In the lab, HgIn2Te4 (I-42m) shows a C11 of 43.1 GPa (defect stannite, single crystal, ultrasonic pulse superposition), a C12 of 25.4 GPa (defect stannite, single crystal, 77 K or room temperature, ultrasonic pulse superposition) and a C13 of 21.8 GPa (defect stannite, single crystal, ultrasonic pulse superposition).
Task: estimate the HSEsol result for HgIn2Te4 [I-42m].
Answer: isotropic shear modulus 15.8 GPa, isotropic Young's modulus 40.2 GPa, isotropic Poisson's ratio 0.270, elastic constant C11 43.7 GPa, elastic constant C12 27.4 GPa and elastic constant C13 20.4 GPa